Computed values

r²SCAN+SOC run on Al2 B1 Ga1 Sb4 (Pm, monoclinic) finished: CBM effective mass = 0.21 m_0
DFT-PBEsol run on As1 Au1 Ca1 (I41md, tetragonal) finished: volumetric mass density = 7.668 g/cm3, average nearest-neighbor distance = 2.731 angstrom, a-axis lattice constant = 4.203 angstrom, lattice constant c = 15.29 angstrom, shortest Au–X distance (X any atom) = 2.487 angstrom
DFT-PBEsol run on Al4 As4 In1 P1 (R3m, rhombohedral), biaxially strained by +2% in the (0001) plane finished: wavenumber of the lowest-lying optical phonon at the Brillouin zone centre (negative if imaginary) = 40.53 1/cm, κ_l,avg (300 K) = 19.45 W m⁻¹ K⁻¹, lattice contribution to the thermal conductivity normal to the c axis at 300 K = 24.97 W m⁻¹ K⁻¹, lattice thermal conductivity (κ_xx + κ_yy + κ_zz)/3 at 300 K with one isotope per element = 19.46 W m⁻¹ K⁻¹
DFT-PBEsol run on CaPdN (P4/mmm) finished: atomic volume = 16 Å³ per atom
optB88-vdW run on Fe1 Hg1 Pt2 (P4/mmm, tetragonal), at the lattice parameters of FePt2Zn finished: DOS within ~0.2 eV of E_F = 0.573 states/eV per atom, mean carrier speed at the Fermi energy = 4.925 10⁵ m/s, degree of spin polarisation around E_F = -50.62 %, highest spin magnetic moment among all atomic sites = 2.820 μB
r²SCAN+rVV10 run on ordered GeS1.5Te0.5 (P3m1, trigonal) finished: DOS within ~0.2 eV of E_F = 0.352 states/eV per atom
DFT-HSE06 run on Ag1 Bi1 O1 Se1 (P4/nmm, tetragonal), biaxially strained by -1.5% in the (110) plane finished: wavenumber of the lowest-lying optical phonon at the Brillouin zone centre (negative if imaginary) = 21.85 1/cm
DFT-HSE06 run on Cd1 Hg1 Se4 Zn2 (Cm, monoclinic), under uniaxial strain of +2% in the [100] direction finished: calculated VBM–CBM gap = 1.2 eV